We ran MGGAC on Li3GaP2O8 in C2/m and found that its hole mass (harmonic mean over directions) is 1.903 m_e.
When Ni3Ti2ZrSi3 in P3m1 (+1.5% (0001) biaxial strain) is calculated with r2SCAN meta-GGA, the strain normal to the (0001) plane is -0.964 %.